Compound  Case  Functional  Remark  Activation energy from the adsorbed state [eV]
amorphous HfO2 with 6.7 OH/nm²  reaction [C6H6N]* + Hf(OiPr)4 → OiPr* + [C6H6N]Hf(OiPr)3 (Hf(OiPr)4 = tetraisopropoxohafnium) at a full inhibitor layer of aniline (bound by aniline + OH* → C6H6N* + H2O; 4.2 per nm²), 1.19 nm² supercell  HSE06-D3(BJ)//r²SCAN+rVV10  not checked against measurements; crowded by its periodic images; from a constrained structure, not a true saddle; one patch of a glass that a learned potential made  1.87